AgRh₂Y₃ (P4/mmm, no. 123), (1 0 1)-oriented surface, 9.7 Å slab
functional: PBEsol+DMFT
calculated bandgap: 0.00 eV

Ga₂In₂S₃Se (Cm, no. 8), atomically thin sheet, 2-layer
functional: rev-vdW-DF2
remark: doubtful
valence band maximum below the vacuum level: 6.22 eV

Al₂GaP₃ (P31m, no. 157)
functional: r2SCAN
calculated bandgap: 1.96 eV

In₂Ni₆C (Fm3̄m, no. 225), neutral Cᵢ, 36-atom host supercell, chemical potentials taken from the elemental phases
functional: r2SCAN+rVV10
E_form: 0.88 eV

AgPt₉Mg₂ (P4/mmm, no. 123), Zn(Mg), on 1 of 4 sublattice sites
functional: rev-vdW-DF2
D(E) averaged from about 0.4 eV below to about 0.4 eV above E_F: 0.792 states/eV per atom

Pd₂CaSiP (I4mm, no. 107), (1 0 0)-oriented surface, 6.2 Å slab
functional: LDA
remark: doubtful: it includes the strain energy of another functional's geometry
specific surface energy: 1.34 J m⁻²

CuAuY₂Si₂ (P6̄m2, no. 187), (112̄0)-oriented surface, 8.3 Å slab
functional: SOGGA
remark: doubtful
D(E) averaged from about 0.2 eV below to about 0.2 eV above E_F: 0.366 states/eV per atom

Ca2Ga2O5 (Ima2), Br substituting for O (6-fold site), 1 in 20
functional: r2SCAN+rVV10+SOC
calculated widest DOS gap near the Fermi level E_F: 2.633 eV
calculated highest occupied to lowest unoccupied eigenvalue gap: 0.000 eV

In₄GeS₃ (Pmmn, no. 59), (1 0 0)-oriented surface, 8.3 Å slab
functional: r2SCAN
specific surface energy: 0.37 J m⁻²

Sc2ZrAlC (P4/mmm), neutral Zr vacancy, 30-atom cell
functional: PBEsol
D(E) averaged from about 0.4 eV below to about 0.4 eV above E_F: 0.409 states/eV per atom

Ru₆TaTi₅ (Immm, no. 71), (0 0 1)-oriented surface, 13.0 Å slab
functional: PBEsol
D(E) averaged from about 0.2 eV below to about 0.2 eV above E_F: 0.636 states/eV per atom

Mg3Sc3Rh2 (P-62m), neutral Mg vacancy, 24-atom cell, from the pure elements
functional: r2SCAN+SOC
remark: doubtful: it includes the strain energy of another functional's geometry
E_form: 1.03 eV